Calculated properties

HfSi2O6 (C2/c); r2SCAN meta-GGA; density: 4.82 g/cm³; energy above competing phases: 50 meV/atom; cohesive energy: 6.90 eV/atom
rhombohedral As1 Li1 O6 Te1 (R3); r2SCAN meta-GGA; density: 5.68 g/cm³; energy above competing phases: 109 meV/atom; cohesive energy: 3.91 eV/atom
tetragonal Ba1 Ni2 Zn9 (I41/amd); r2SCAN meta-GGA; density: 7.39 g/cm³; energy above competing phases: 25 meV/atom; cohesive energy: 2.27 eV/atom; states at Fermi level: 0.56 per eV per atom
monoclinic Fe4 Ge6 Mn1 (C2); r2SCAN meta-GGA; density: 7.20 g/cm³; energy above competing phases: 174 meV/atom; cohesive energy: 4.00 eV/atom; states at Fermi level: 0.21 per eV per atom